When the (11-20) surface plane of LaYO3 (lanthanum yttriate) (P3m1) (7.6 Å thick film) is calculated with LAK, the ionization energy is 4.4 eV. When Co3Pd2 (C2/m) is calculated with GGA-PBEsol, the E_form is 0.1 eV per atom.